Simulation summary

compound; system; theory; remark; result
non-crystalline In-Ga oxide of metal composition In:Ga = 1:5; "Ga atom (bonded to 4 O; 3.63 Å from the defect) (the higher in coupling of 2 such) at an O vacancy holding one H (charge -1; as H on metal; the missing O was bonded to 3 Ga; nearest metals Ga at 1.6 Å, Ga at 1.8 Å, Ga at 2.5 Å, Ga at 3.4 Å and Ga at 3.6 Å)"; HSE06 on r2SCAN geometries; "such values missed their lab check; a learned potential made the glass; metals trap two of the electrons, and in HSE06 such forms are almost never as stable as charge +1"; ⁷¹Ga quadrupolar coupling constant C_Q 34.0 MHz
one Zr atom filling a single Ta vacancy 0.8 Å beneath the Si-terminated (10-12) facet of TaSi2; -; r2SCAN+rVV10 on rescaled rev-vdW-DF2 geometries; the same calculation in rev-vdW-DF2 missed its lab check on pure metals; "reaction energy ΔE for host + Zr(s) → Zr-substituted host + Ta(s) -0.44 eV; segregation energy relative to the equivalent site 4.2 Å below the surface (negative if this site is favored) -0.45 eV"
SiO2(101) (α-cristobalite, 4.9 single silanols/nm²); "reaction O-B(OEt)2* + H2O → O-B(OH)(OEt)* + EtOH (co-reactant's ligand exchange; following O-H* + B(OEt)3 → O-B(OEt)2* + EtOH; the grafted B is bonded to one O of the surface), cell area 1.63 nm²"; r2SCAN+rVV10; -; "B–O interatomic distance for the new bond in the product structure 1.38 angstrom; H–O interatomic distance for the new bond in the product structure 0.98 angstrom"
pristine Ru(0001); "band of the Si-C stretch of CH3 bonded to Si (the lower in wavenumber of 2 such; one mode per cell) at the reacting site after the step SiMe3* → SiMe2* + Me* (earlier: SiMe3(NMe2) dissociates at its bond to NMe2), 1.0 nm² surface cell"; r2SCAN+rVV10; "not checked against measurements; the product may have lower forms"; integrated IR absorption intensity per cell, polarised along the surface normal 1.2 km/mol
dangling bond on a silicon atom with two Si and one O nearest neighbors, in the vicinity of the HfO2/Si(001) interface; 0.6 Å into the Si from interface 2, the lower (001) face of Si against HfO2, total charge 0, reaction: among the atoms of Si-F + H2O, a step that breaks Si-F, Hf-O, O-Hf, Hf-O and O-H and forms Si-O, O-Hf, O-H, Hf-F and Hf-O; HISS + transition-state theory with a kT/h prefactor; "one path at one site in one model; a more direct path may be much lower; an end point may not be fully relaxed; more than one step, with one saddle converged; not checked against measurements"; "decadic logarithm of the forward rate constant in 1/s, corrected for zero-point energy, at 125 °C -11.3; decadic logarithm of the forward rate constant in 1/s, corrected for zero-point energy, at 400 °C -1.2"
Si(111):H (1 H per top Si); etch step (*Si)3SiH + Br(g) → (*Si)3Si• + HBr(g) (Br• taking H), cell area 1.15 nm²; HSE06-D3(BJ)//r2SCAN+rVV10; its k-points omit Γ, so the gap may be too wide; "calculated Eg of the thin slab before reaction, surface states included 1.85 eV; slab HOMO energy vs. vacuum before the reaction step -5.27 eV; vacuum-referenced lowest unoccupied eigenvalue of the slab prior to the step -3.42 eV; calculated HOMO–LUMO gap of the thin slab after the step (including surface states, any gaseous product removed) 1.50 eV; vacuum-referenced energy of the slab's highest occupied state after reaction and desorption of any volatile product -5.30 eV; vacuum-referenced energy of the slab's lowest unoccupied state after reaction and desorption of any volatile product -3.80 eV"
reactant complex of the gas-phase oxidative addition Ru(CH3)Cp(CO) + CH3OH → RuH(CH3O)(CH3)Cp(CO); S = 0; PW6B95-D3(BJ)//ωB97X-D3(BJ); not checked against measurements; enthalpy minus the summed enthalpies of the isolated reactants, all at 298 K -69.4 kJ mol⁻¹
dissociation of adsorbed SiH3CH3 into adsorbed SiH2CH3 and H on the Si-terminated C54-TiSi2(111) surface precovered with 1.7 C6H6/nm²; supercell area of 1.82 nm²; RPBE//rev-vdW-DF2; "not checked against measurements; an adsorbed state may be short-lived"; reaction energy at infinite separation of the adsorbed species -0.40 eV